Q: What does LC-ωPBE-D3(BJ)/SMD//B3LYP-D4 give for H₂F₃⁻ attack on a Si(OH)F₂-OSiH₃ cluster representing SiO₂ with Si–O bond rupture in aqueous medium (3 further explicit waters, etchant at 1 mol/L, associative path) (remark: this method missed its lab check)?
A: The Gibbs free energy barrier at 25 °C (largest rise from the reactants or any preceding minimum) is 32.1 kJ mol⁻¹ and the log10 of the Eyring rate constant per bond (s⁻¹) at 25 °C and 1 M etchant is 7.2.

Q: What does ωB97M-V/SMD//B3LYP-D4 give for the oxidation of the Si-Si bond in the silicon cluster model SiH(SiH₃)₂-SiH₃ by aqueous H₂O₂/HCl (3 further explicit waters, etchant at 1 mol/L, its parts already together, one-step oxidation) (remark: this method missed its lab check)?
A: The Gibbs free energy barrier at 25 °C (largest rise from the reactants or any preceding minimum) is 142.9 kJ mol⁻¹ and the decadic logarithm of the Eyring–Polanyi rate per bond in s⁻¹ at 25 °C with the pre-formed etchant complex at 1 mol dm⁻³ is -12.2.